First-principles data

Q: What does r2SCAN meta-GGA give for an O atom (bonded to 2 In, 1 Ga and 1 Zn; 2.87 Å from the defect) at an O vacancy holding one H (charge +1; as H on metal; the missing O was bonded to 2 In and 1 Zn; nearest metals Zn at 1.8 Å, In at 2.1 Å, In at 2.1 Å, Ga at 3.3 Å and Zn at 3.5 Å) in amorphous InGaZnO$_4$ cooled from the melt at 3 K/ps (remark: such values missed their lab check; a learned potential made the glass)?
A: The ¹⁷O C_Q is 2.80 MHz and the electric field gradient asymmetry parameter is 0.19.

Task: estimate the ωB97M-V//PBE0-D3(BJ) result for the gas-phase reaction ZrH4 + HF → ZrH3F + H2 (remark: not checked against measurements).
Answer: ΔH$_{rxn}$ at 298 K -241.5 kJ mol⁻¹, free energy change ΔG for the reaction at 298 K, 1 bar -239 kJ mol⁻¹, free energy change ΔG for the reaction at 500 K, 1 bar -237 kJ mol⁻¹ and free energy change ΔG for the reaction at 700 K, 1 bar -236 kJ mol⁻¹